[rev-vdW-DF2] SrPb2SbAs (R3m): net magnetization = 0.00 μ_B/atom
[r2SCAN+U] triclinic K18Ni10Sn11O40 (#1) (remark: the magnetic order is undecided): net magnetization = 0.25 μ_B/atom
[r2SCAN] monoclinic K5Pt2H2S4O12ICl4 (#8): net magnetization = 0.00 μ_B/atom
[HSE06+D3] rhombohedral BiTi6S13Cl (#148): net magnetization = 0.00 μ_B/atom